Computed values

Calculations on the reaction MoF6 → MoF4* + F* + F* at a full inhibitor layer of butanal (bound by butanal → C4H7O* + ½ H2; 5.9 per nm²), less one molecule per cell, on Mo(110) (clean surface) (10 Pa gas pressure, 1.54 nm² cell) with transition-state theory on optB88-vdW//r²SCAN+rVV10 (remark: not checked against measurements; from a constrained structure, not a true saddle; the inhibitors move aside, over an unknown barrier; the rate leaves out the wait in a deeper state, so may be far too fast; the top may be a constrained point on the way into the layer; with estimated vibrations) yield a base-10 logarithm of the reverse rate coefficient in s⁻¹ at 400 °C of -0.6 and a log10 of the reactive sticking coefficient at 400 °C of 0.0.

Calculations on the reaction Ru(EtCp)(NC4H4) → C11H12NRu* + H* (by C-H scission, on the surface's metal atoms; Ru(EtCp)(NC4H4) = (ethylcyclopentadienyl)(pyrrolyl)ruthenium) at a full inhibitor layer of bis(dimethylamino)dimethylsilane (bound by SiMe2(NMe2)2 → SiC4H12N* + C2H6N*; 1.1 per nm²), less one molecule per cell, on TiN(100) (clean surface) (10 Pa gas pressure, 1.78 nm² cell) with transition-state theory on rev-vdW-DF2//r²SCAN+rVV10 (remark: not checked against measurements; its electronic state is in doubt; with estimated vibrations) yield a base-10 logarithm of the reverse rate coefficient in s⁻¹ at 250 °C of -2.2.